Computed values

compound  symmetry  system  functional  result
Zr18CsSe4S12  Cmm2  He_i  r2SCAN meta-GGA  effective volume of one added helium atom 1.0 Å3
GeOF2  Pnma  -  r2SCAN+rVV10  V/N 11.2 A^3/atom